Compound, Symmetry, System, Functional, Remark, Result
Pt3FeY2Si4, "C222, #21", "lutetium substitutional on yttrium (LuY), site fraction 1/6", DFT (PBEsol), -, DOS near EF (about ±0.4 eV) 0.446 states/eV per atom
WV6O12, "R-3, #148", "neutral oxygen self-interstitial (O_i), 38-atom supercell", DFT (PBEsol), -, DOS near EF (about ±0.4 eV) 0.502 states/eV per atom; spin polarization around the Fermi energy 81.31 %; total magnetization of the cell 22 μB; maximum local spin moment 1.457 μB
Zn3Be2SSe4, "I-4m2, #119", -, SevenNet-l3i5 (machine-learned potential), -, lowest zone-center optical phonon frequency (negative if imaginary) 56.24 1/cm
Mo2Zn3O9, "P21/m, #11", "rhodium substitutional on zinc (RhZn) (site 3 of 3), site fraction 1/6", hybrid DFT (HSE06), -, a-axis lattice constant 7.848 angstrom; length of lattice vector b 7.038 angstrom; lattice parameter c 8.488 angstrom; mean distance between the dopant and its 5 nearest neighbours 2.092 angstrom; relative change in volume per atom 0.567 %
RhP3, Im-3, -, DFT-LDA, -, DOS near EF (about ±0.4 eV) 0.137 states/eV per atom
Au5Ta(100) surface, "C2/m, #12", 11.9 Å thick, HISS, -, theoretical bandgap energy 0.00 eV
InCuNi2(100) surface, "I4/mmm, #139", 5.8 Å thick, optB88-vdW, -, DOS near EF (about ±0.2 eV) 0.595 states/eV per atom
InAg5, "R3m, #160", -, HSE12s, doubtful, DOS near EF (about ±0.4 eV) 0.218 states/eV per atom